Computed values

clean (111) surface of copper in comparison with amorphous HfO2 bearing 6.7 OH per square nanometer, initial uptake of (cyclopentadienyl)tris(dimethylamido)hafnium after the inhibitor iodoethane (100 Pa; a layer with a one-molecule gap in each cell wherever it stays), partial pressure of the precursor: 10 Pa
functional: transition-state theory on optB88-vdW//r2SCAN+rVV10 (no better than guessing on published processes)
remark: r2SCAN+rVV10 missed its lab check on sticking probabilities; first steps on ideal surfaces, not a film's selectivity; one patch of a glass that a learned potential made; this approach missed its lab check on selectivity
log10 of the relative uptake rate on Cu(111) versus HfO2 at 150 °C: -0.1
log10 of the relative uptake rate on Cu(111) versus HfO2 at 250 °C: -0.5